{"formula": "gas-phase negative ion formation via e⁻ + SiH₂I₂ → SiH₂I + I⁻", "xc": "r²SCAN-D4//ωB97X-D3(BJ)", "remark": "not checked against measurements", "thermochemical threshold at 0 K [eV]": -0.04}
{"formula": "gaseous tetrakis(dimethylamino)germane (Ge(NMe2)4)", "case": "C atom (bonded to 3 H and N; one of 8 alike), isolated molecule", "xc": "r²SCAN on r²SCAN+rVV10 geometries", "initial-state Bader charge of C (no core hole) [e]": 0.40, "final-state Bader charge of C, including the core-hole charge [e]": -0.76}
{"formula": "bare amorphous InGaZnO4", "case": "etch step *InF + HF(g) → *InF-F + H (on 1 O) (HF splitting its H-F bond; once the site has reacted with 1 HF), at a site with one In that starts bonded to O at 1.98, O at 2.07, O at 2.15, O at 2.56 and F at 2.09 Å, 1.16 nm² cell", "xc": "RPBE//r²SCAN+rVV10", "remark": "not checked against measurements; one patch of a glass that a learned potential made", "E_ads = E(surface + reactant) − E(surface) − E(reactant) [eV]": -0.99, "reaction energy ΔEr (product relative to isolated reactants) [eV]": -1.21}
{"formula": "CO adsorbed on Rh(111) precovered with 9.9 AlCl per nm²", "case": "1.01 nm² cell", "xc": "RPBE//rev-vdW-DF2", "remark": "the same calculation in rev-vdW-DF2 missed its lab check on clean surfaces; the layer rearranges into a higher form than its reference, and a lower one may exist; an adsorbed state may be short-lived", "chemisorption or physisorption energy (negative if bound) [eV]": 0.47, "change in adsorption energy relative to the clean surface (positive = weaker binding) [eV]": 2.06}
{"formula": "bare Mo(110) slab", "case": "reaction [O]* + MoCp2H2 → H* + [O]MoH(C5H5)2 (MoCp2H2 = bis(cyclopentadienyl)dihydridomolybdenum) at a full inhibitor layer of acetic acid (bound by AcOH → C2H3O* + O* + ½ H2; 3.9 per nm²), less one molecule per cell,, 1.54 nm² cell", "xc": "r²SCAN+rVV10", "remark": "not checked against measurements; a spectator ligand has slipped on or left its metal; from a constrained structure, not a true saddle", "apparent activation energy relative to the separated reactants [eV]": -0.88, "activation barrier relative to the adsorbed state [eV]": 0.31}
{"formula": "adsorbed W(CO)₆ on a fluorinated wz-ZnO (101̄0) surface carrying 11.9 F atoms per nm²", "case": "coverage 0.75 per nm², intact", "xc": "r²SCAN+rVV10", "remark": "the surface is metastable, as it has a lower form", "surface distortion energy [eV]": 0.09, "adsorbate deformation energy [eV]": 0.02, "E_int between the deformed adsorbate and surface [eV]": -0.87, "nonlocal dispersion contribution to the adsorption energy [eV]": -0.50}
{"formula": "electron-impact ion-pair formation from gas-phase AlH₂(OH) yielding AlH₂⁺ and OH⁻", "xc": "r²SCAN-D4//ωB97X-D3(BJ)", "remark": "not checked against measurements", "thermochemical threshold at 0 K [eV]": 11.01}
{"formula": "polar orthorhombic (Pca21) ZrO2 with Y on 6.25% of the cation sites, Gd on 6.25% of the cation sites and compensating vacancies on 3.12% of the O sites", "case": "stress-free, one quasi-random Zr28Y2Gd2O62 cell, single domain, axis 1 the long one and 3 along the polarization as counted from fluorite", "xc": "r²SCAN+rVV10", "remark": "not checked against measurements; a more distorted form of the stress-free polar phase is lower", "piezoelectric stress coefficient e33 [C/m²]": -1.00, "piezoelectric stress coefficient e31 [C/m²]": -0.10, "piezoelectric stress coefficient e32 [C/m²]": -1.21, "piezoelectric stress coefficient e15 [C/m²]": 0.04, "piezoelectric stress coefficient e24 [C/m²]": 0.81}
{"formula": "arsenic triselenide", "sg": "C2/m, monoclinic", "case": "Siᵢ", "xc": "r²SCAN+rVV10 with HSE06 band edges", "remark": "a lower state may be missing; unreliable, as a larger cell changes the relaxation energy greatly; this method missed its lab check on levels", "Franck–Condon relaxation energy on electron trapping by the +4 charge state [eV]": 0.04}
{"formula": "the reaction SiF2N(CH3)2* → SiFN(CH3)2* + F* on Si-terminated PtSi(011) (axes b < a < c)", "xc": "harmonic transition-state theory on r²SCAN+rVV10//rev-vdW-DF2", "remark": "the same calculation in rev-vdW-DF2 missed its lab check on barriers", "base-10 logarithm of the forward reaction rate constant in s⁻¹ at 200 °C": 2.5, "base-10 logarithm of the forward reaction rate constant in s⁻¹ at 300 °C": 4.4, "base-10 logarithm of the forward reaction rate constant in s⁻¹ at 400 °C": 5.7, "log10 of the backward rate constant in site⁻¹ s⁻¹ at 300 °C and unit coverages": 3.2}
{"formula": "BiScO₃ perovskite", "case": "stress-free, space group R3c, pseudocubic axes a ≤ b ≤ c", "xc": "PBEsol on r²SCAN+rVV10 geometries", "remark": "not checked against measurements", "a-axis Born effective charge averaged over the O atoms [e]": -2.85, "mean oxygen dynamical effective charge along the b axis [e]": -2.85, "site-averaged BEC of O along c [e]": -2.85}
{"formula": "the reactant complex of the gas-phase protolysis Co(tmeda)Cl2 + HCOOH → Co(tmeda)(HCOO)Cl + HCl", "case": "quartet; tmeda: tetramethylethylenediamine", "xc": "ωB97X-D3(BJ)", "ΔS(298 K, 1 bar) relative to separated reactants [J/(mol K)]": -167.1, "Hirshfeld group charge Q of the atoms originating from the first reactant [e]": -0.03, "fragment spin population of reactant 1": 2.97}
{"formula": "Nb7P4", "sg": "C2/m", "case": "r2SCAN structure, axes b < c < a", "xc": "HSE06 hybrid DFT", "resistivity times electron mean free path (same λ for all states, from the directional mean of the conductivity) [×10⁻¹⁶ Ω m²]": 22.0}
{"formula": "the gas-phase dissociative electron attachment e⁻ + GeMe3(CH2Ph) → GeMe2(CH2Ph) + CH3⁻", "xc": "B2GP-PLYP-D3(BJ)//ωB97X-D3(BJ)", "remark": "not checked against measurements", "thermochemical threshold at 0 K [eV]": 3.42}
{"formula": "hydroxylated m-ZrO₂(1̄11) slab carrying 4.5 bridging OH per nm²", "case": "MoO2Cl2 adsorbed on a full inhibitor layer of aniline (bound by aniline + OH* → C6H6N* + H2O; 2.3 per nm²), 1.33 nm² cell, gas at 10 Pa", "xc": "transition-state theory on rev-vdW-DF2//r²SCAN+rVV10", "remark": "not checked against measurements; with estimated vibrations", "log10(θ) at adsorption-desorption equilibrium for the intact molecule, 400 °C, reactions ignored": -1.4}
{"formula": "splitting of chemisorbed CH₃NCH₂ into adsorbed CH₂NCH₂ and a hydrogen adatom on Si-terminated WSi₂(112) with the tetragonal structure", "xc": "optB88-vdW//rev-vdW-DF2", "remark": "not checked against measurements; the surface itself rearranges", "energy change of the surface reaction, each species adsorbed on its own [eV]": -0.48}